WMoO6, sheet, -0.8% biaxial strain in its plane / PBE (remark: doubtful) / ionization energy: 8.10 eV
BiSbSe2Te, 2D form / LDA / ionization energy: 5.90 eV
BiSbSe4Sn, 2D form / WC (remark: doubtful) / ionization energy: 5.54 eV
BiInSe2Te, 2D form, -0.5% biaxial strain in its plane / revPBE+D3 (remark: doubtful: the k-points may have missed a band edge, or a crossing of bands) / ionization energy: 5.65 eV
MoSeTe, sheet, +2.4% biaxial strain in its plane / LDA (remark: doubtful) / ionization energy: 5.76 eV
Ge2S5Sc2, 2D form / PBE / ionization energy: 6.08 eV
ordered MoS0.5Se1.5, 2D form / HSEsol (remark: doubtful) / ionization energy: 5.77 eV
Al2ClN, 2D form, +1.5% biaxial strain in its plane / HSE06+D3(BJ) / ionization energy: 5.97 eV
GaN (gallium nitride), 2D form / PBE / ionization energy: 5.30 eV
ordered W0.5Mo0.5Te2, 2D form, +1% uniaxial strain along a shortest lattice vector / r2SCAN / ionization energy: 4.80 eV
Sb2Te3, 2D form / r2SCAN / ionization energy: 5.18 eV
BrISn, 2D form / HSEsol (remark: doubtful) / ionization energy: 6.54 eV